r2SCAN meta-GGA gives Pb2ZnSSe2 in Imm2 an electron effective mass of 0.26 mₑ.